Simulation summary

Calculations on an O atom (bonded to 2 In and 1 Zn; 3.90 Å from the defect) at an O vacancy with one H 2.6 Å away (charge -1; as H on metal; the missing O was bonded to 2 In and 1 Zn; the metals nearest to the vacant site are Zn at 1.7 Å, In at 1.7 Å, In at 1.9 Å, In at 3.2 Å and Zn at 3.7 Å) in amorphous ternary oxide containing indium and zinc in a mole ratio of 1 to 2 with r2SCAN (remark: not checked against measurements; a learned potential made the glass; metals trap two of the electrons, and in HSE06 such forms are almost never as stable as charge +1; without the cell's charged background, about 0.2 eV higher per unit of positive charge; with the core hole its sign may differ) yield an initial-state O 1s binding energy relative to the average for oxygen in the defect-free film of -0.29 eV and an initial-state O 1s core-level shift (CLS) from the same atom's binding energy in the pristine structure of 0.19 eV.
With r2SCAN, we obtain for an O atom (bonded to 1 In and 2 Ga; to 1 In, 2 Ga and 1 Zn without the defect; 2.57 Å from the defect) at an O vacancy with one H 3.4 Å away (charge -1; as H on metal; the missing O was bonded to 2 Ga and 2 Zn; the metals nearest to the vacant site are Zn at 1.3 Å, Zn at 1.6 Å, Ga at 2.3 Å, In at 2.8 Å and Ga at 3.2 Å) in amorphous InGaZnO4 (cooled at 3 K/ps) (remark: not checked against measurements; a learned potential made the glass; it may ionize in a larger cell; metals trap two of the electrons, and in HSE06 such forms are almost never as stable as charge +1; without the cell's charged background, about 0.2 eV higher per unit of positive charge; with the core hole its sign may differ) an initial-state O 1s binding energy relative to the average for oxygen in the defect-free film of -0.17 eV and an initial-state O 1s core-level shift (CLS) from the same atom's binding energy in the pristine structure of -0.18 eV.
With r2SCAN, we obtain for an O atom (bonded to 1 In, 2 Ga and 1 Zn; 2.72 Å from the defect) at an O vacancy holding one H (charge +1; as H on metal; the missing O was bonded to 3 Ga and 1 Zn; nearest metals Ga at 1.8 Å, Ga at 2.0 Å, Ga at 2.4 Å, Zn at 2.6 Å and Ga at 3.6 Å) in In-Ga-Zn oxide (amorphous, 1:4:1 metal atomic ratio) (remark: not checked against measurements; a learned potential made the glass; without the cell's charged background, about 0.2 eV higher per unit of positive charge; with the core hole its sign may differ) an initial-state O 1s binding energy relative to the average for oxygen in the defect-free film of 0.24 eV and an initial-state O 1s core-level shift (CLS) from the same atom's binding energy in the pristine structure of 0.13 eV.
Calculations on an O atom (bonded to 2 In and 1 Ga; 3.40 Å from the defect) at two interstitial H from a split H2 (charge 0; as one H on metal and a hydroxyl; the metals nearest to either H are Zn at 1.6 Å, Zn at 1.9 Å, Ga at 2.3 Å, Zn at 2.5 Å and In at 2.7 Å) in In-Ga-Zn oxide (amorphous, 3:1:2 metal atomic ratio) with r2SCAN (remark: not checked against measurements; a learned potential made the glass; includes a lasting rearrangement of the glass; with the core hole its sign may differ) yield an initial-state O 1s binding energy relative to the average for oxygen in the defect-free film of -0.08 eV and an initial-state O 1s core-level shift (CLS) from the same atom's binding energy in the pristine structure of 0.21 eV.
Calculations on an O atom (bonded to 3 In and 1 Zn; 3.97 Å from the defect) at an O vacancy with one H 3.7 Å away (charge -1; as H on metal; the missing O was bonded to 3 In; the metals nearest to the vacant site are In at 1.9 Å, In at 2.0 Å, In at 2.4 Å, In at 2.7 Å and Zn at 4.0 Å) in amorphous ternary oxide containing indium and zinc in a mole ratio of 5 to 1 with r2SCAN (remark: not checked against measurements; a learned potential made the glass; the structure isn't a minimum in HSE06; it may ionize in a larger cell; metals trap two of the electrons, and in HSE06 such forms are almost never as stable as charge +1; without the cell's charged background, about 0.2 eV higher per unit of positive charge; with the core hole its sign may differ) yield an initial-state O 1s binding energy relative to the average for oxygen in the defect-free film of 0.10 eV and an initial-state O 1s core-level shift (CLS) from the same atom's binding energy in the pristine structure of 0.20 eV.
With r2SCAN, we obtain for an O atom (neighbours Ga at 1.81 Å (which has 4 O), Ga at 1.93 Å (5 O), Zn at 1.97 Å (4 O); 2.85 Å from the defect) at an O vacancy (charge +2; the missing O was bonded to 2 Ga and 1 Zn; nearest metals Ga at 1.6 Å, Ga at 2.4 Å, Zn at 2.8 Å, Ga at 3.4 Å and Ga at 3.6 Å) in amorphous Ga-Zn oxide (Ga:Zn = 5:1) (remark: not checked against measurements; a learned potential made the glass; without the cell's charged background, about 0.2 eV higher per unit of positive charge; with the core hole its sign may differ) an initial-state O 1s binding energy relative to the average for oxygen in the defect-free film of 0.01 eV and an initial-state O 1s core-level shift (CLS) from the same atom's binding energy in the pristine structure of 0.42 eV.
With r2SCAN, we obtain for an O atom (bonded to 2 In and 1 Ga; 3.68 Å from the defect) at an O vacancy holding two H (charge +2; as one H on metal and a hydroxyl; the missing O was bonded to 2 In and 1 Ga; nearest metals Ga at 1.9 Å, In at 2.2 Å, In at 2.2 Å, In at 3.4 Å and In at 3.7 Å) in amorphous In-Ga oxide (In:Ga = 2:1) (remark: not checked against measurements; a learned potential made the glass; without the cell's charged background, about 0.2 eV higher per unit of positive charge; with the core hole its sign may differ) an initial-state O 1s binding energy relative to the average for oxygen in the defect-free film of -0.26 eV and an initial-state O 1s core-level shift (CLS) from the same atom's binding energy in the pristine structure of 0.22 eV.
With r2SCAN, we obtain for an O atom (bonded to 1 In and 2 Ga; to 2 In and 1 Ga without the defect; 3.35 Å from the defect) at interstitial H (charge -1; as a hydroxyl; nearest metals Ga at 2.5 Å, In at 2.7 Å, Ga at 3.1 Å, In at 3.2 Å and Ga at 3.2 Å) in amorphous In-Ga oxide (In:Ga = 1:2) (remark: not checked against measurements; a learned potential made the glass; the structure isn't a minimum in HSE06; metals trap two of the electrons, and in HSE06 such forms are almost never as stable as charge +1; includes a lasting rearrangement of the glass; without the cell's charged background, about 0.2 eV higher per unit of positive charge; with the core hole its sign may differ) an initial-state O 1s binding energy relative to the average for oxygen in the defect-free film of -0.53 eV and an initial-state O 1s core-level shift (CLS) from the same atom's binding energy in the pristine structure of -0.02 eV.
With r2SCAN, we obtain for an O atom (bonded to 2 Ga and 1 Zn; 3.93 Å from the defect) at interstitial H (charge -1; as H on metal; nearest metals Zn at 1.7 Å, Zn at 1.9 Å, Zn at 2.5 Å, Zn at 2.8 Å and Zn at 3.1 Å) in In-Ga-Zn oxide (amorphous, 2:1:3 metal atomic ratio) (remark: not checked against measurements; a learned potential made the glass; usually not the lowest form at this charge; includes a lasting rearrangement of the glass; without the cell's charged background, about 0.2 eV higher per unit of positive charge; with the core hole its sign may differ) an initial-state O 1s binding energy relative to the average for oxygen in the defect-free film of 0.34 eV and an initial-state O 1s core-level shift (CLS) from the same atom's binding energy in the pristine structure of 0.01 eV.
With r2SCAN, we obtain for an O atom (bonded to 2 In and 2 Zn; 2.97 Å from the defect) at an O vacancy holding two H (charge +2; as one H on metal and a hydroxyl; the missing O was bonded to 4 Zn; nearest metals Zn at 1.9 Å, Zn at 2.0 Å, Zn at 2.2 Å, Zn at 2.4 Å and Zn at 2.7 Å) in amorphous In-Zn oxide (In:Zn = 1:5) (remark: not checked against measurements; a learned potential made the glass; without the cell's charged background, about 0.2 eV higher per unit of positive charge; with the core hole its sign may differ) an initial-state O 1s binding energy relative to the average for oxygen in the defect-free film of 0.29 eV and an initial-state O 1s core-level shift (CLS) from the same atom's binding energy in the pristine structure of 0.39 eV.
Calculations on an O atom (bonded to 2 In and 2 Ga; 2.46 Å from the defect) at interstitial H (charge -1; as H on metal; nearest metals Ga at 1.9 Å, Ga at 2.0 Å, In at 2.0 Å, Zn at 2.6 Å and In at 3.3 Å) in In-Ga-Zn oxide (amorphous, 2:3:1 metal atomic ratio) with r2SCAN (remark: not checked against measurements; a learned potential made the glass; usually not the lowest form at this charge; without the cell's charged background, about 0.2 eV higher per unit of positive charge; with the core hole its sign may differ) yield an initial-state O 1s binding energy relative to the average for oxygen in the defect-free film of 0.46 eV and an initial-state O 1s core-level shift (CLS) from the same atom's binding energy in the pristine structure of -0.30 eV.
Calculations on an O atom (bonded to 2 Ga and 1 Zn; 2.59 Å from the defect) at an O vacancy (charge 0; the missing O was bonded to 2 Ga and 1 Zn; nearest metals Ga at 1.4 Å, Zn at 1.8 Å, Ga at 2.0 Å, Zn at 3.1 Å and Zn at 3.2 Å) in amorphous ternary oxide containing gallium and zinc in a mole ratio of 1 to 1 with r2SCAN (remark: not checked against measurements; a learned potential made the glass; with the core hole its sign may differ) yield an initial-state O 1s binding energy relative to the average for oxygen in the defect-free film of -0.42 eV and an initial-state O 1s core-level shift (CLS) from the same atom's binding energy in the pristine structure of 0.26 eV.